First-principles data

- pentatitanium trisilicide (Ti5Si3) (No. 193), Ge_Si, 16.7% Ge doping: GGA-PBE density of states within about 0.4 eV of the Fermi level 0.724 states/eV per atom